Simulation summary

r²SCAN+D4 gives a neutral Ba vacancy defect (16-fold site) in Ba5Al6 [#187] (33-atom host supercell, Al-rich regime) a defect formation energy of 1.05 eV.
r²SCAN predicts that neutral Cu in an interstitial position in CrAlF6 [#148] (relative to the pure elements, supercell of 32 atoms) (remark: doubtful) has a defect formation energy of 3.51 eV.
LAK predicts that a neutral Y vacancy defect in YGaGe [#156] (relative to the pure elements, supercell of 24 atoms) (remark: doubtful: it includes the strain energy of another functional's geometry) has a defect formation energy of 2.54 eV.
r²SCAN gives a neutral Zr-on-Hf antisite in Sc4Hf3ZrN8 [R-3m] (32-atom cell, from the pure elements) a defect formation energy of 0.04 eV.
GGA-PBEsol predicts that a neutral native Ca interstitial in Ca2Ir3O8 [#166] (relative to the pure elements, supercell of 26 atoms) has a defect formation energy of -2.45 eV.
r²SCAN predicts that neutral As on the P site in B2PAs [#8] (+1.2% biaxial strain in the (10-10) plane (cubic {211}), 36-atom supercell, referenced to the pure elements) (remark: doubtful: it includes the strain energy of another functional's geometry) has a defect formation energy of 0.67 eV.
r²SCAN gives neutral Sn on the Ta site in TaSn2 [#140] (24-atom host supercell, Sn-rich regime) a defect formation energy of 0.91 eV.
PET-MAD-S 1.6 (machine-learned potential) predicts that neutral Bi on the Zr site (4-fold site) in Zr6SnBi2 [#157] (relative to the pure elements, supercell of 27 atoms) has a defect formation energy of 2.03 eV.
HSE gives neutral Se on the S site (site 2 of 3) in Pb7SnS4Se4 [#10] (relative to the pure elements, supercell of 32 atoms) (remark: doubtful: it includes the strain energy of another functional's geometry) a defect formation energy of -0.15 eV.
GGA-PBEsol predicts that a neutral La vacancy defect in LaHfP2 [#166] (relative to the pure elements, supercell of 28 atoms) has a defect formation energy of 4.31 eV.
rVV10 gives neutral Ta on the Mo site (site 1 of 5) in Ta3Mo5 [#160] (32-atom host supercell, Ta-rich regime) (remark: doubtful: it includes the strain energy of another functional's geometry) a defect formation energy of -0.33 eV.
r²SCAN gives a neutral Sn vacancy in Zr5AgSn3 [P63/mcm] (36-atom cell, from the pure elements) a defect formation energy of 3.20 eV.
r²SCAN+D3(BJ)-ATM predicts that a neutral Te-on-Cu antisite (11-fold site) in Cu2Te [C2/m] (24-atom cell, Cu-rich) (remark: doubtful: it includes the strain energy of another functional's geometry) has a defect formation energy of 2.34 eV.
HSE predicts that neutral Mo on the Hf site (site 2 of 2) in Hf2Ta5MoC6 [#1] (relative to the pure elements, supercell of 28 atoms) (remark: doubtful: it includes the strain energy of another functional's geometry) has a defect formation energy of 2.28 eV.
HSE gives a neutral Si vacancy defect (site 2 of 4) in Sn3Si4 [#12] (42-atom host supercell, Sn-rich regime) (remark: doubtful: it includes the strain energy of another functional's geometry) a defect formation energy of 2.58 eV.
GGA-PBEsol gives a neutral native Co interstitial in half-Heusler NbCoGe (relative to the pure elements, supercell of 48 atoms) a defect formation energy of 1.48 eV.